cuprite Cu<sub>2</sub>O, Cu-site Pd by r²SCAN -> distance between Pd and its nearest neighbor O in the +1 charge state 2.02 angstrom, off-center distance of the Pd dopant, charge state +1 0.00 angstrom, distance between Pd and its nearest neighbor O in the 0 charge state 2.05 angstrom, off-center distance of the Pd dopant, charge state 0 0.00 angstrom, distance between Pd and its nearest neighbor O in the -1 charge state 2.07 angstrom, off-center distance of the Pd dopant, charge state -1 0.01 angstrom
reduced-density amorphous InGaZnO<sub>4</sub> (ρ = 5.53 g cm⁻³), In atom (neighbours O at 2.00, 2.08, 2.14, 2.15 and 2.65 Å; nearest metal In at 3.11 Å; 4.82 Å from the defect) at an O vacancy (charge +1; the missing O was bonded to 2 Ga and 3 Zn; nearest metals Ga at 1.6 Å, Zn at 2.3 Å, Zn at 2.4 Å, Ga at 2.4 Å and Zn at 2.4 Å) by r²SCAN (remark: a learned potential made the glass; this form is never the stable one in HSE06) -> s contribution to the local spin moment in the PAW sphere 0.002 electrons, n<sub>p</sub>↑ − n<sub>p</sub>↓ within the atomic PAW sphere 0.001 electrons, d component of the site-projected spin magnetisation (PAW sphere) 0.000 electrons